{"compound": "gas-phase dissociative electron attachment e⁻ + Mo(NtBu)2(NH2) → Mo(NtBu)2 + NH2⁻", "method": "r²SCAN-D4//ωB97X-D3(BJ)", "remark": "not checked against measurements; a ground state's spin is unsure", "Eth (thermochemical, 0 K) [eV]": 3.41}
{"compound": "amorphous InGaZnO4 of low density (5.53 g/cm³)", "system": "O atom (neighbours In at 2.04 Å (which has 5 O), In at 2.10 Å (5 O), In at 2.15 Å (6 O); 3.01 Å from the defect) at an O vacancy holding one H (charge 0; as H on metal; the missing O was bonded to 1 In and 2 Zn; nearest metals Zn at 1.3 Å, Zn at 2.1 Å, In at 2.1 Å, Ga at 3.1 Å and Zn at 3.7 Å)", "method": "r2SCAN", "remark": "a learned potential made the glass; it may ionize in a larger cell; this form is never the stable one in HSE06", "Ns↑ − Ns↓ in the atom's PAW sphere [electrons]": 0.006, "p spin population ρp inside the atom's PAW sphere [electrons]": 0.069}
{"compound": "p(2×2)-O/Ir(111) (0.25 ML, fcc hollow)", "system": "Cl atom (in CH3Cl2Si; bonded to Si) of reacted SiMeCl3 (split into CH3Cl2Si (on Ir and O) and Cl (on Ir)), coverage 0.98 per nm²", "method": "r²SCAN on r²SCAN+rVV10 geometries", "remark": "other products may be lower", "Bader effective charge of chlorine in the ground state [e]": -0.75, "Bader charge on Cl in the core-hole state, including the charge of the hole [e]": -0.02, "adsorbate's uptake of Bader electrons in response to core ionisation (overstates the charge transfer)": 0.45}
{"compound": "cubic Mo (molybdenum)", "space_group": "Im-3m", "system": "isolated 3.94 nm thick (100) slab, 25 atomic layers, 300 K, current along [011]", "method": "RPBE on rescaled r²SCAN geometries", "remark": "not checked against measurements", "G_ball/W (ΔEF = -0.2 eV) [G₀/nm]": 40.5, "G_ball/W (ΔEF = -0.1 eV) [G₀/nm]": 43.8, "G_ball/W (ΔEF = +0.1 eV) [G₀/nm]": 41.6, "G_ball/W (ΔEF = +0.2 eV) [G₀/nm]": 45.2}
{"compound": "inward diffusion of N at the ferromagnetic Co(0001) surface", "system": "2.1 N atoms/nm², from its most stable site up to 2.15 Å deep to that 2.15 to 4.3 Å deep", "method": "r²SCAN+rVV10 on rescaled rev-vdW-DF2 geometries", "overall ΔE‡ (no ZPE correction) [eV]": 1.60}
{"compound": "a-Ga-Zn-O (cation ratio Ga:Zn = 1:5)", "system": "Zn atom (neighbours O at 1.98, 2.02, 2.07 and 2.11 Å; H at 1.78 Å; nearest metal Zn at 2.94 Å; 1.78 Å from the defect) at interstitial H (charge 0; as H on metal; nearest metals Zn at 1.7 Å, Zn at 1.8 Å, Zn at 3.1 Å, Zn at 3.3 Å and Ga at 3.3 Å)", "method": "HSE06 on r²SCAN geometries", "remark": "a learned potential made the glass; the structure isn't a minimum in HSE06; this form is never the stable one in HSE06", "Ns↑ − Ns↓ in the atom's PAW sphere [electrons]": -0.016, "p spin population ρp inside the atom's PAW sphere [electrons]": -0.011, "d contribution to the atomic spin moment inside the PAW sphere [electrons]": 0.069}
{"compound": "clean Si(100)-p(2×2) surface with buckled dimers", "system": "etch step Br2(g) → 2 Br (each on 1 Si) (Br2 breaking its Br-Br bond), 1.18 nm² cell", "method": "r²SCAN+rVV10", "change in zero-point energy from the separated reactants to the product [eV]": 0.05}
{"compound": "amorphous HfO2 with 6.7×10¹⁴ OH/cm²", "system": "reaction O-H* + MoCl5 → O-MoCl4* + HCl, 1.19 nm² cell, gas at 10 Pa", "method": "transition-state theory on rev-vdW-DF2//r²SCAN+rVV10", "remark": "not checked against measurements; one patch of a glass that a learned potential made; other bonds change too; with estimated vibrations", "kB T² d ln k_des/dT for the gaseous product at 250 °C [eV]": 0.46, "log10 of the desorption rate constant of the gaseous product in s⁻¹ at 250 °C": 12.4}